Computed values

* cubic diamond (carbon), tin–magnesium complex (SnC–MgC), charge-state-specific ground-state geometry: HSE06 formation energy relative to the unstrained crystal at -1.5% hydrostatic volume strain, defect charge 0 993 meV, formation energy relative to the unstrained crystal at +1.5% hydrostatic volume strain, defect charge 0 -971 meV, ΔEf at -2% biaxial strain in the (001) plane, lowest-energy defect orientation, q = 0 2343 meV, ΔEf at +2% biaxial strain in the (001) plane, lowest-energy defect orientation, q = 0 -2264 meV, formation enthalpy change of the defect in charge state 0 with uniaxial loading along [110] to -1% strain, preferred orientation 402 meV, formation enthalpy change of the defect in charge state 0 with uniaxial loading along [110] to +1% strain, preferred orientation -734 meV
* one adsorbed Fe atom on the bare (100) surface of TiC: r2SCAN+rVV10 nearest-neighbour distance to C at the saddle point for the most facile hop 1.84 Å, adatom z coordinate at the saddle point of the easiest hop, with the clean surface's topmost atom at z = 0 1.70 Å, net Bader charge at the saddle point of the lowest-energy hopping path 0.36 e, magnitude of the adatom's Hirshfeld magnetic moment (spin only) at the easiest hop's transition state 2.85 μ_B
* ZrCl4 adsorbed on fluorinated wurtzite ZnO(0001), with 5.6 bridging F per nm², coverage 0.92 per nm², reacted: split into ZrFCl3 (with F from the surface, on F and Zn) and Cl (on Zn), 1 Zr-Cl bond opened: r2SCAN+rVV10 (remark: not checked against measurements; the slab has an unscreened polarization field; other products may be lower) reactive chemisorption energy, gas-phase reference (negative = exothermic) -3.09 eV
* diamond cubic Si [Fd-3m], Au on Si's site next to interstitial vanadium (V, which isn't a vacancy), charge 0, spin 1, about C3v symmetry, nucleus: Si with 4 Si at 2.35 to 2.36 Å, 8.22 Å from the atom with the most spin, mean of 3 alike: PBEsol on HSE06 geometries Voronoi spin population of the atom -0.008 electrons
* amorphous In-Zn oxide (In:Zn = 1:5), O atom (of a hydroxyl; neighbours Zn at 1.94 Å (which has 4 O), In at 2.02 Å (4 O); H at 1.025 Å; 1.02 Å from the defect) at an O vacancy holding two H (charge +2; as one H on metal and a hydroxyl; the missing O was bonded to 2 In and 2 Zn; nearest metals Zn at 1.9 Å, Zn at 1.9 Å, In at 2.6 Å, In at 2.9 Å and Zn at 3.3 Å): r2SCAN (remark: not checked against measurements; a learned potential made the glass; without the cell's charged background, about 0.2 eV higher per unit of positive charge; with the core hole its sign may differ) initial-state oxygen 1s core-electron binding energy minus its mean value in the film without defects 0.21 eV, initial-state chemical shift of the O 1s XPS binding energy from the same atom's defect-free value 0.19 eV
* amorphous In-Zn oxide (In:Zn = 1:2), O atom (of a hydroxyl; neighbours Zn at 1.89 Å (which has 4 O), Zn at 1.94 Å (4 O), Zn at 2.05 Å (4 O); H at 1.060 Å; 1.06 Å from the defect) at interstitial H (charge +1; as a hydroxyl; nearest metals Zn at 2.4 Å, Zn at 2.4 Å, Zn at 2.5 Å, Zn at 2.6 Å and In at 2.6 Å), 1 eV broadening, energy scale calibrated to ZnO's measured peak: r2SCAN with half a core hole (remark: not checked against measurements; a learned potential made the glass) O K-edge XANES peak height (absolute cross section, peak 1 of 3) 1.20 Mb, O K-edge absorption cross section at the 2nd of 3 peaks 1.26 Mb, O K-edge XANES intensity at the top of peak 3 of 3 (as a cross section) 0.64 Mb
* Ge(110) covered by 1 ML F (one per top Ge atom), etch step (*Ge)(*GeF)GeF2 + Cl(g) → (*Ge)GeClF2 + *GeF• (Cl• breaking the Ge-Ge chain bond; once the site has reacted with 1 F2), simulation cell with a 1.36 nm² cross-section parallel to the surface: r2SCAN+rVV10 (remark: not checked against measurements; without the halogen atom's spin-orbit coupling) reaction energy ΔEr from the isolated reactants to the product -1.96 eV
* Ru(0001)-p(2×2)-O (θ = 1/4, hcp sites), C atom (bonded to 3 H and Pt, and to Ru of the surface) of intact adsorbed Pt(MeCp)Me3, coverage 0.99 × 10¹⁴ cm⁻²: r2SCAN on r2SCAN+rVV10 geometries (remark: partly dissociated, with a bond stretched by over 18%) gain in QTAIM electron population of the adsorbate due to the core hole (exaggerates the charge transfer) 0.71
* bare InAs(110), reaction GaCl3(g) → GaCl2* + Cl* (dissociative adsorption; GaCl2 goes to the As atom and Cl to the In atom) at two bonded surface atoms (bare In and bare As), cell cross-section 1.57 nm² parallel to the surface: r2SCAN+rVV10 d_Ga-As (new bond, final state) 2.33 Å, d_Cl-In (new bond, final state) 2.38 Å
* first transition state in the aqueous cleavage of the Zr-O bond of ZrF3-OSi(OH)3 (a cluster model of a silicate of Zr) by HF with H3O⁺, 3 further explicit waters, etchant at 1 mol/L, its parts already together, a path on which the metal first binds the new group; at this point: Zr-F forms: ωB97M-V/SMD//B3LYP-D4 Zr-O Wiberg bond order (bond to the leaving group) 0.80, IAO atomic charge at the Zr centre 1.87 e, IAO-derived partial atomic charge on the O being displaced -0.93 e, Wiberg bond order (WBO) of the forming zirconium–fluorine bond 0.10
* HfO2(001) (monoclinic, hydroxylated, bridging OH at 7.6 nm⁻²), surface O atom (bonded to H and 2 Hf, and to Hf of the adsorbate; donating an H bond to O; 0.5 Å below the adsorbate-free surface's top heavy atom) beside intact adsorbed HfCl4, coverage 0.95 × 10¹⁴ cm⁻²: r2SCAN on r2SCAN+rVV10 geometries (remark: partly dissociated, with a bond stretched by over 18%) ground-state partial charge on O from Bader analysis -1.34 e, Bader charge on core-ionised O, counting the hole's positive charge -1.06 e
* alpha-quartz silica [#154], potassium–carbon complex (K_i–C_O), charge 0, spin 1/2, about C1 symmetry, nucleus: Si with 3 O at 1.60 to 1.64 Å and 1 C at 1.84 Å, 1.84 Å from the atom with the most spin: r2SCAN on HSE06 geometries (remark: the isotropic part lacks core polarization) isotropic ²⁹Si hyperfine parameter A_iso 43.9 MHz, anisotropic HF interaction constant b for ²⁹Si (defined by A∥ = a + 2b) -1.27 MHz